Computed values

1. V_O + H near the interface of a-HfO2 on a-In2O3, 1.3 angstroms inside the In2O3 (amorphous) from interface 1: TASK (remark: one site in one model; shallow levels aren't counted; the passivant doesn't stay bonded at the defect; its depth differs with its charge) charge state stable throughout the band gap of amorphous In2O3 3 e